Calculated properties

Compound	Symmetry	System	measured	Method	Calculated lowest direct band-gap energy E_dir [eV]
moissanite-6H (silicon carbide)	-	-	SiC (3C, F-43m): smallest direct gap = 6.0 eV (298 K)	PBE0	4.914
LaGaSc2O6	R3, #146	-2.4% biaxial strain parallel to (10-10)	-	PBE	4.307
barium tritelluride (BaTe3)	P-42_1m, #113	-1.2% [100] uniaxial strain	-	PBEsol+SOC	0.734
CaTeO4	Cmcm	-	-	HSE06@PBE	4.414
CaSnPbCl6	P312, #149	+2.4% biaxial strain parallel to (0001), zero out-of-plane strain	-	HSE06@PBE	3.739
Ba2LaTaO6	R-3, #148	-	-	r2SCAN	4.292
ZrGeO4	I41/a	+1.2% biaxial strain in the (110) plane	-	HSE06@PBE	6.044
ordered Si0.5Sn0.5	P6_3mc, #186	+1% [1-100] uniaxial strain	-	B3PW91	1.092